- 10^18.3 cm⁻³ Li-doped ZnSe from growth at 850 °C and anion share 1: HSE (33% exact exchange) defect and phase energies in mass action chemical-potential supersaturation -0.341 eV
- Cu2O, doped with 10^20.7 cm⁻³ N and 10^17.4 cm⁻³ Ag, grown at 1100 °C with anion share 0.6 and 10^−0.5 bar of hydrogen: VASP (PBEsol with hybrid band edges) (remark: hydrogen from H2 or its compound with the anion, whichever gives it the lower chemical potential) chemical-potential supersaturation 1.12 eV
- 10^17.05 cm⁻³ Mg-doped GaP from growth at 850 °C and anion share 0.55: HSE (33% exact exchange) defect and phase energies in mass action chemical-potential supersaturation -0.370 eV
- sodium-doped CuGaSe2 with a dopant concentration of 10^16 cm⁻³, grown at 950 °C with anion and copper shares of 1 and 1 respectively: VASP (PBEsol) chemical-potential supersaturation -1.02 eV
- CuGaS2, doped with 10^19 cm⁻³ Li, grown at 950 °C with anion share 1 and copper share 1: VASP (PBEsol) chemical-potential supersaturation -0.726 eV
- 20% GaSe-alloyed InSe:Cd (N_Cd = 10^16.6 cm⁻³, T_growth = 500 °C, anion share = 1): HSE06 defect energies in mass action chemical-potential supersaturation 0.194 eV
- cubic (3C) SiC with gallium doping of 10^18.05 cm⁻³, grown at 1400 °C and anion share 1: HSE06 defect energies with PBEsol corrections in mass action chemical-potential supersaturation 0.0633 eV
- InP, doped with 10^17 cm⁻³ Mg, grown at 700 °C with anion share 0.7: HSE (33% exact exchange) defect and phase energies in mass action chemical-potential supersaturation -0.330 eV
- ZnTe with 3% MgTe, doped with 10^17.7 cm⁻³ Li, grown at 1000 °C with anion share 0.55 and 10^0 bar of hydrogen, annealed at 450 °C: VASP (PBEsol with hybrid band edges) chemical-potential supersaturation -0.761 eV
- 44% ZnS-alloyed ZnSe:Na (N_Na = 10^17 cm⁻³, T_growth = 1000 °C, anion share = 1): HSE (33% exact exchange) defect and phase energies in mass action chemical-potential supersaturation -0.0430 eV
- MgTe with 50% ZnTe, doped with 10^18.5 cm⁻³ Li, grown at 1000 °C with anion share 1 and 10^−1 bar of hydrogen, annealed at 500 °C: VASP (PBEsol with hybrid band edges) chemical-potential supersaturation -0.540 eV
- crystal of Cu2O grown under hydrogen at 10^0 bar, anion share 1 and a temperature of 750 °C, with lithium doping of 10^18.5 per cm³: VASP (PBEsol with hybrid band edges) (remark: hydrogen from H2 or its compound with the anion, whichever gives it the lower chemical potential) chemical-potential supersaturation -0.433 eV
- zinc-doped GaAs with a dopant concentration of 10^20.2 cm⁻³, annealed at 500 °C after growth at 1000 °C, an anion share of 0.55 and a hydrogen partial pressure of 10^−2 bar: HSE (33% exact exchange) defect and phase energies in mass action chemical-potential supersaturation -0.0359 eV
- 5% GaP-alloyed GaAs:Be (N_Be = 10^16.87 cm⁻³, T_growth = 720 °C, anion share = 0.4): HSE (33% exact exchange) defect and phase energies in mass action chemical-potential supersaturation -1.04 eV
- magnesium-doped CuAlO2 with a dopant concentration of 10^17.5 cm⁻³, grown at 1100 °C with anion and copper shares of 0.5 and 1 respectively: VASP (PBEsol with hybrid band edges) chemical-potential supersaturation -1.14 eV
- 10^17 cm⁻³ Be-doped GaP from growth at 900 °C and anion share 0: HSE (33% exact exchange) defect and phase energies in mass action chemical-potential supersaturation -0.684 eV
- 10^20.3 cm⁻³ P-doped ZnTe from growth at 1000 °C and anion share 0.5: HSE (33% exact exchange) defect and phase energies in mass action chemical-potential supersaturation 0.542 eV
- niobium-doped WS2 containing 30 mol% MoS2, with a dopant concentration of 10^20.56 cm⁻³, after growth in 10^−4 bar of hydrogen at 900 °C and anion share 0.75 followed by annealing at 550 °C: VASP (PBEsol) (remark: hydrogen from H2 or its compound with the anion, whichever gives it the lower chemical potential) chemical-potential supersaturation -0.160 eV
- 10^18.02 cm⁻³ Cu-doped ZnTe from growth at 550 °C and anion share 1: HSE (33% exact exchange) defect and phase energies in mass action chemical-potential supersaturation -0.521 eV